crystal	case	method	remark	result
gaseous MoCl3(NCMe)	name: (acetonitrile)trichloromolybdenum	G0W0@ωB97X-D3(BJ)//ωB97X-D3(BJ)	not checked against measurements	vertical ionization energy from occupied level 1 (counted from the HOMO, degenerate levels as one) 8.0 eV; vertical ionization energy from occupied level 2 (counted from the HOMO, degenerate levels as one) 8.3 eV; vertical ionization energy from occupied level 3 (counted from the HOMO, degenerate levels as one) 8.7 eV; vertical ionization energy from occupied level 4 (counted from the HOMO, degenerate levels as one) 10.7 eV; vertical ionization energy from occupied level 5 (counted from the HOMO, degenerate levels as one) 11.1 eV; vertical ionization energy from occupied level 6 (counted from the HOMO, degenerate levels as one) 11.4 eV
gaseous W(CO)4(N2)	name: tetracarbonyl(dinitrogen)tungsten	G0W0@ωB97X-D3(BJ)//ωB97X-D3(BJ)	not checked against measurements	vertical ionization energy from occupied level 1 (counted from the HOMO, degenerate levels as one) 7.9 eV; vertical ionization energy from occupied level 2 (counted from the HOMO, degenerate levels as one) 8.1 eV; vertical ionization energy from occupied level 3 (counted from the HOMO, degenerate levels as one) 13.9 eV; vertical ionization energy from occupied level 4 (counted from the HOMO, degenerate levels as one) 14.3 eV; vertical ionization energy from occupied level 5 (counted from the HOMO, degenerate levels as one) 14.7 eV; vertical ionization energy from occupied level 6 (counted from the HOMO, degenerate levels as one) 15.2 eV
gaseous Mo(NMe2)	name: (dimethylamido)molybdenum	G0W0@ωB97X-D3(BJ)//ωB97X-D3(BJ)	not checked against measurements	vertical ionization energy from occupied level 1 (counted from the HOMO, degenerate levels as one) 6.3 eV; vertical ionization energy from occupied level 2 (counted from the HOMO, degenerate levels as one) 7.2 eV; vertical ionization energy from occupied level 3 (counted from the HOMO, degenerate levels as one) 7.9 eV; vertical ionization energy from occupied level 4 (counted from the HOMO, degenerate levels as one) 8.1 eV; vertical ionization energy from occupied level 5 (counted from the HOMO, degenerate levels as one) 9.3 eV; vertical ionization energy from occupied level 6 (counted from the HOMO, degenerate levels as one) 11.0 eV
gaseous ReO(OH)	name: hydroxooxorhenium	G0W0@ωB97X-D3(BJ)//ωB97X-D3(BJ)	not checked against measurements	vertical ionization energy from occupied level 1 (counted from the HOMO, degenerate levels as one) 7.9 eV; vertical ionization energy from occupied level 2 (counted from the HOMO, degenerate levels as one) 9.1 eV; vertical ionization energy from occupied level 3 (counted from the HOMO, degenerate levels as one) 9.9 eV; vertical ionization energy from occupied level 4 (counted from the HOMO, degenerate levels as one) 12.9 eV; vertical ionization energy from occupied level 5 (counted from the HOMO, degenerate levels as one) 13.2 eV; vertical ionization energy from occupied level 6 (counted from the HOMO, degenerate levels as one) 13.6 eV
gaseous NbBr2	name: niobium dibromide	G0W0@ωB97X-D3(BJ)//ωB97X-D3(BJ)	not checked against measurements	vertical ionization energy from occupied level 1 (counted from the HOMO, degenerate levels as one) 8.5 eV; vertical ionization energy from occupied level 2 (counted from the HOMO, degenerate levels as one) 8.7 eV; vertical ionization energy from occupied level 3 (counted from the HOMO, degenerate levels as one) 11.1 eV; vertical ionization energy from occupied level 4 (counted from the HOMO, degenerate levels as one) 11.4 eV; vertical ionization energy from occupied level 5 (counted from the HOMO, degenerate levels as one) 11.5 eV; vertical ionization energy from occupied level 6 (counted from the HOMO, degenerate levels as one) 12.9 eV
gaseous MnCp(C2Me2)(CO)	name: (2-butyne)(carbonyl)(cyclopentadienyl)manganese	G0W0@ωB97X-D3(BJ)//ωB97X-D3(BJ)	not checked against measurements; a ground state's spin is unsure	vertical ionization energy from occupied level 1 (counted from the HOMO, degenerate levels as one) 6.5 eV; vertical ionization energy from occupied level 2 (counted from the HOMO, degenerate levels as one) 6.6 eV; vertical ionization energy from occupied level 3 (counted from the HOMO, degenerate levels as one) 7.7 eV; vertical ionization energy from occupied level 4 (counted from the HOMO, degenerate levels as one) 7.9 eV; vertical ionization energy from occupied level 5 (counted from the HOMO, degenerate levels as one) 8.1 eV; vertical ionization energy from occupied level 6 (counted from the HOMO, degenerate levels as one) 8.9 eV
gaseous ReBr5	name: rhenium pentabromide	G0W0@ωB97X-D3(BJ)//ωB97X-D3(BJ)	not checked against measurements	vertical ionization energy from occupied level 1 (counted from the HOMO, degenerate levels as one) 9.2 eV; vertical ionization energy from occupied level 2 (counted from the HOMO, degenerate levels as one) 9.8 eV; vertical ionization energy from occupied level 3 (counted from the HOMO, degenerate levels as one) 10.1 eV; vertical ionization energy from occupied level 4 (counted from the HOMO, degenerate levels as one) 10.2 eV; vertical ionization energy from occupied level 5 (counted from the HOMO, degenerate levels as one) 10.4 eV; vertical ionization energy from occupied level 6 (counted from the HOMO, degenerate levels as one) 10.5 eV
gaseous GeOI2	name: diiodooxogermanium	G0W0@ωB97X-D3(BJ)//ωB97X-D3(BJ)	-	vertical ionization energy from occupied level 1 (counted from the HOMO, degenerate levels as one) 10.2 eV; vertical ionization energy from occupied level 2 (counted from the HOMO, degenerate levels as one) 10.5 eV; vertical ionization energy from occupied level 3 (counted from the HOMO, degenerate levels as one) 10.5 eV; vertical ionization energy from occupied level 4 (counted from the HOMO, degenerate levels as one) 10.8 eV; vertical ionization energy from occupied level 5 (counted from the HOMO, degenerate levels as one) 11.0 eV; vertical ionization energy from occupied level 6 (counted from the HOMO, degenerate levels as one) 11.9 eV
gaseous Ni(CO)4	name: tetracarbonylnickel	G0W0@ωB97X-D3(BJ)//ωB97X-D3(BJ)	not checked against measurements	vertical ionization energy from occupied level 1 (counted from the HOMO, degenerate levels as one) 8.6 eV; vertical ionization energy from occupied level 2 (counted from the HOMO, degenerate levels as one) 9.5 eV; vertical ionization energy from occupied level 3 (counted from the HOMO, degenerate levels as one) 15.0 eV; vertical ionization energy from occupied level 4 (counted from the HOMO, degenerate levels as one) 16.3 eV; vertical ionization energy from occupied level 5 (counted from the HOMO, degenerate levels as one) 16.8 eV; vertical ionization energy from occupied level 6 (counted from the HOMO, degenerate levels as one) 19.2 eV
gaseous AsH(NHMe)2	name: bis(methylamino)arsine	G0W0@ωB97X-D3(BJ)//ωB97X-D3(BJ)	-	vertical ionization energy from occupied level 1 (counted from the HOMO, degenerate levels as one) 8.8 eV; vertical ionization energy from occupied level 2 (counted from the HOMO, degenerate levels as one) 9.7 eV; vertical ionization energy from occupied level 3 (counted from the HOMO, degenerate levels as one) 9.9 eV; vertical ionization energy from occupied level 4 (counted from the HOMO, degenerate levels as one) 12.3 eV; vertical ionization energy from occupied level 5 (counted from the HOMO, degenerate levels as one) 12.9 eV; vertical ionization energy from occupied level 6 (counted from the HOMO, degenerate levels as one) 14.0 eV
gaseous GaBr2	name: gallium dibromide	G0W0@ωB97X-D3(BJ)//ωB97X-D3(BJ)	not checked against measurements	vertical ionization energy from occupied level 1 (counted from the HOMO, degenerate levels as one) 8.9 eV; vertical ionization energy from occupied level 2 (counted from the HOMO, degenerate levels as one) 10.9 eV; vertical ionization energy from occupied level 3 (counted from the HOMO, degenerate levels as one) 11.0 eV; vertical ionization energy from occupied level 4 (counted from the HOMO, degenerate levels as one) 11.4 eV; vertical ionization energy from occupied level 5 (counted from the HOMO, degenerate levels as one) 11.6 eV; vertical ionization energy from occupied level 6 (counted from the HOMO, degenerate levels as one) 11.9 eV
gaseous AsFCl2	name: dichlorofluoroarsine	G0W0@ωB97X-D3(BJ)//ωB97X-D3(BJ)	-	vertical ionization energy from occupied level 1 (counted from the HOMO, degenerate levels as one) 11.3 eV; vertical ionization energy from occupied level 2 (counted from the HOMO, degenerate levels as one) 12.0 eV; vertical ionization energy from occupied level 3 (counted from the HOMO, degenerate levels as one) 12.3 eV; vertical ionization energy from occupied level 4 (counted from the HOMO, degenerate levels as one) 12.8 eV; vertical ionization energy from occupied level 5 (counted from the HOMO, degenerate levels as one) 13.5 eV; vertical ionization energy from occupied level 6 (counted from the HOMO, degenerate levels as one) 14.2 eV
gaseous CNMe	name: methyl isocyanide	G0W0@ωB97X-D3(BJ)//ωB97X-D3(BJ)	-	vertical ionization energy from occupied level 1 (counted from the HOMO, degenerate levels as one) 11.7 eV; vertical ionization energy from occupied level 2 (counted from the HOMO, degenerate levels as one) 12.8 eV; vertical ionization energy from occupied level 3 (counted from the HOMO, degenerate levels as one) 16.7 eV; vertical ionization energy from occupied level 4 (counted from the HOMO, degenerate levels as one) 18.8 eV
gaseous NbF3Cl2	name: dichlorotrifluoroniobium	G0W0@ωB97X-D3(BJ)//ωB97X-D3(BJ)	not checked against measurements	vertical ionization energy from occupied level 1 (counted from the HOMO, degenerate levels as one) 12.8 eV; vertical ionization energy from occupied level 2 (counted from the HOMO, degenerate levels as one) 12.9 eV; vertical ionization energy from occupied level 3 (counted from the HOMO, degenerate levels as one) 12.9 eV; vertical ionization energy from occupied level 4 (counted from the HOMO, degenerate levels as one) 13.4 eV; vertical ionization energy from occupied level 5 (counted from the HOMO, degenerate levels as one) 14.1 eV; vertical ionization energy from occupied level 6 (counted from the HOMO, degenerate levels as one) 14.7 eV
gaseous PbS2	name: lead disulfide	G0W0@ωB97X-D3(BJ)//ωB97X-D3(BJ)	-	vertical ionization energy from occupied level 1 (counted from the HOMO, degenerate levels as one) 9.5 eV
gaseous BiBr2	name: bismuth dibromide	G0W0@ωB97X-D3(BJ)//ωB97X-D3(BJ)	not checked against measurements	vertical ionization energy from occupied level 1 (counted from the HOMO, degenerate levels as one) 8.2 eV; vertical ionization energy from occupied level 2 (counted from the HOMO, degenerate levels as one) 10.5 eV; vertical ionization energy from occupied level 3 (counted from the HOMO, degenerate levels as one) 10.8 eV; vertical ionization energy from occupied level 4 (counted from the HOMO, degenerate levels as one) 11.0 eV; vertical ionization energy from occupied level 5 (counted from the HOMO, degenerate levels as one) 11.6 eV; vertical ionization energy from occupied level 6 (counted from the HOMO, degenerate levels as one) 11.8 eV